Formula & Symmetry & Case & Theory & Result \\
\hline
KCaBi & Pnma & NSP calculation & r²SCAN & density 4.20 g/cm³; cohesive energy 2.62 eV/atom \\
TiNbNi$_{6}$ & P6$_{3}$/mmc & - & r²SCAN & formation energy -0.3 eV per atom \\
Rb$_{2}$MgTi$_{5}$O$_{12}$ & Imm2 & - & r2SCAN+rVV10 & formation energy -3.2 eV per atom \\
TiP$_{2}$Se$_{3}$S$_{3}$ & P1 & - & HSE06 & calculated band gap 2.0 eV \\
Cs$_{2}$MnBr$_{5}$ & P4/mmm & - & r2SCAN+U+rVV10 & density 4.03 g/cm³; energy above competing phases 33 meV/atom \\
Hf$_{2}$MnFe$_{2}$Ga & Cmcm & - & r²SCAN & density 10.94 g/cm³; energy above competing phases 8 meV/atom; cohesive energy 5.01 eV/atom; states at Fermi level 0.49 per eV per atom \\
Mn3Ir3Ge2B & P-6 & - & r²SCAN & volume 14 Å³ per atom \\
K$_{2}$Ti$_{2}$O$_{3}$S$_{2}$ & C2/m & - & r2SCAN+rVV10 & shear modulus 29 GPa; Young's modulus 74 GPa \\